formula & symmetry & method & onset of the high-absorption region (α ≥ 10/μm) [eV] & reflectance at 589 nm [%] & n(589 nm) & extinction coefficient at 589 nm & n(193 nm) & extinction coefficient at 193 nm \\
\hline
Tl$_{2}$CdTiO$_{4}$ & I-4, #82 & r2SCAN50+SOC & 5.603 & 11.19 & 2.005 & 0.000 & 2.615 & 0.654 \\